DFT results

DFT-PBEsol gives a (11-20) slab of In<sub>5</sub>PAsSb<sub>3</sub> in No. 160 (6.7 Å film) an electron affinity of 4.5 eV.

PBEsol+D3 gives a (10-10) surface slab of AlAs (about 14 Å thick) an electron affinity of 4.0 eV.

DFT (LDA) predicts that a 2D sheet of BiSnSbTe<sub>4</sub> in No. 160 (2 layers) has an electron affinity of 4.6 eV.

DFT-PBE gives a sheet of NbS2Cl2 in C2/m (2 layers) an electron affinity of 4.0 eV.

DFT-PBEsol predicts that a (010) slab of CSi<sub>2</sub>N<sub>4</sub> in No. 11 (6.9 Å film) has an electron affinity of 4.3 eV.

DFT (r2SCAN) gives a (11-20) slab of Hg<sub>2</sub>MgSTe<sub>2</sub> in No. 156 (6.7 Å film) an electron affinity of 4.2 eV.

HSE06@PBE predicts that a (010) slab of Cd<sub>3</sub>SeTe<sub>2</sub> in No. 44 (13.5 Å film) has an electron affinity of 4.0 eV.

DFT (r2SCAN) gives the (10-10) surface of lonsdaleite (C) in P63/mmc (8.7 Å film, hydrogen-capped) an electron affinity of 0.5 eV.

vdW-DF-cx predicts that a (010) slab of TiHfO<sub>4</sub> in No. 7 (5.0 Å film) has an electron affinity of 4.5 eV.

hybrid DFT (HSE06) predicts that a 2D sheet of CrVBr<sub>6</sub> (remark: doubtful: the cells may be in different spin or electronic states, so their differences needn't come from the stated change) has an electron affinity of 6.1 eV.

WC predicts that a (100) slab of orthorhombic BaH<sub>2</sub> (13.3 Å film) has an electron affinity of 2.1 eV.

DFT (LDA) predicts that a 2D sheet of PtSnS<sub>4</sub> in No. 10 (1 layer) has an electron affinity of 5.1 eV.

PBE+D3(BJ) predicts that the (110) surface of chalcopyrite AgGaS2 in I-42d (6.0 Å film) has an electron affinity of 3.9 eV.

DFT (LDA) predicts that a 2D sheet of Mo<sub>2</sub>S<sub>3</sub>Se in No. 8 (2 layers) (remark: doubtful) has an electron affinity of 4.2 eV.

DFT-PBEsol predicts that a (110) slab of ZrHfO<sub>4</sub> in No. 88 (7.1 Å film) has an electron affinity of 2.2 eV.

LDA+SOC predicts that the (110) surface of CsCl-type CsBr in Pm-3m (18.0 Å film) has an electron affinity of 1.6 eV.